Simulation summary

At the r²SCAN+SOC level, Ca3Ag2 (P4/mbm) shows a cell volume per atom of 28.8 Å3/atom.

According to HSE06, Na₂AgBi₃ZrS₈ (C2/m, No. 12) has a D_calc of 5.145 g/cc, an average nearest-neighbour interatomic distance of 2.712 angstrom, a unit-cell edge length a of 13.72 angstrom, a lattice parameter b of 7.967 angstrom, a lattice parameter c of 8.103 angstrom and a conventional unit-cell parameter β of 124.7 deg.

According to PBEsol, RuZnCd₅ (Immm, No. 71) has a cell volume per atom of 19.2 Å3/atom.

At the HSE06 level, substitutional Mn on the Ti site in TiNbSi₂As₂ (P4mm, No. 99) (substitution level 1/4) (remark: doubtful) shows a ΔE_sub of 2.67 eV.

At the r²SCAN+D3(BJ)-ATM level, neutral Al on the Y site in Y₃AlO₆ (R3̄, No. 148) (40-site supercell, all Δμ = 0 relative to the elemental phases) shows an E_f of 3.04 eV.

At the GAM level, Cd substituting for Ga (site 1 of 5) in In3Ga5Sb8 (P3m1) (1 in 15) shows a ΔE_sub of 0.54 eV.

At the r²SCAN+D3(BJ) level, Zr substituting for Zn in stannite Cu2ZnSiTe4 (I-42m) (1 in 5) (remark: doubtful: the run may have ended in a false, metastable or unconverged electronic or spin state) shows a total magnetization of the cell of 0.499 Bohr magnetons and a maximum local spin moment of 0.304 Bohr magnetons.

At the r2SCAN level, substitutional Al on the Ge site (9-fold site) in Pd₃Ni₄Ge₄ (Imm2, No. 44) (substitution level 1/12) shows a ΔE_sub of -0.75 eV.

At the MS0 level, substitutional Pt on the Ga site in rock-salt GaN (Fm3̄m, No. 225) (substitution level 1/27) (remark: doubtful: it includes the strain energy of another functional's geometry) shows a ΔE_sub of 2.92 eV.

According to HISS, the (11-20) surface of alpha-Ga2O3 (R-3c) (10.0 Å film) has an EA of 4.57 eV. Experimentally, Ga2O3 (C2/m) has an electron affinity of 4 eV.

According to N12-SX, TiNb₃Al₁₂ (Im3̄m, No. 229) has a near-Fermi-level density of states (DOS, window half-width ≈ 0.4 eV) of 0.426 states/eV per atom.

At the r²SCAN+SOC level, Pt2GeSn (Pmmn) shows a near-Fermi-level density of states (DOS, window half-width ≈ 0.4 eV) of 0.370 states/eV per atom.

According to vdW-DF2, Co₂Pd₃Ni₃ (Cm, No. 8) has a near-Fermi-level density of states (DOS, window half-width ≈ 0.4 eV) of 1.325 states/eV per atom, a spin polarization near E_F of -61.42 % and a maximum local spin moment of 1.784 Bohr magnetons.

According to PBEsol, K₂IrCl₂Br₄(0 0 1) surface (C2/m, No. 12) (11.7 Å thick) has a surface energy of 0.08 J/m².

According to r2SCAN, IrCo₈ (I4/mmm, No. 139) has a polycrystalline shear wave velocity of 3.092 km s⁻¹ and a θ_D from the mean sound velocity of 456.6 K.

At the r2SCAN level, a neutral S-site vacancy in Cd₅S₂Se₃ (I4̄m2, No. 119) (30-site supercell, all Δμ = 0 relative to the elemental phases) shows an E_f of 3.12 eV.

According to PBEsol, a (010) slab of AgCo₂NiF₈ (≈10-Å-thick layer, indices in the ordered crystal's lattice basis) (remark: not the ground state) has a maximum local spin moment of 2.833 Bohr magnetons.

At the r²SCAN+D3(BJ) level, MoVSe₄ (Pmma, No. 51) shows a unit-cell edge length a of 12.71 angstrom, a lattice parameter b of 3.304 angstrom, a lattice parameter c of 5.750 angstrom, a D_calc of 6.362 g/cc, an average nearest-neighbour interatomic distance of 2.485 angstrom and an average distance from V to its 6 nearest neighbors of 2.477 angstrom.

At the HSE06 level, Ba₂MgF₆(101̄0) surface (P3̄m1, No. 164) (19.9 Å thick) shows a surface energy of 0.60 J/m².

At the HSE06 level, the (100) surface of CaTiIr2Ge (I-4m2) (4.0 Å film) (remark: doubtful: it includes the strain energy of another functional's geometry) shows a surface energy of 1.50 J/m².

According to PBEsol, a neutral Ir-site vacancy (site 2 of 3) in FeIr₅ (Cmmm, No. 65) (supercell of 48 atoms, under iridium-rich conditions) has an E_f of 2.09 eV.

At the HSE06 level, a neutral Fe-site vacancy in CsFe₂S₃ (C2/m, No. 12) (24-site supercell, all Δμ = 0 relative to the elemental phases) (remark: doubtful: it includes the strain energy of another functional's geometry) shows an E_f of 3.63 eV.

According to LDA, Ga₄Al₂AsSb₅ (P1, No. 1) has a calculated E_LUMO − E_HOMO of 0.000 eV.

According to HSE06, Rb₂Pt₄Se₃S₃ (P1, No. 1) has a ΔE_f of -0.83 eV per atom.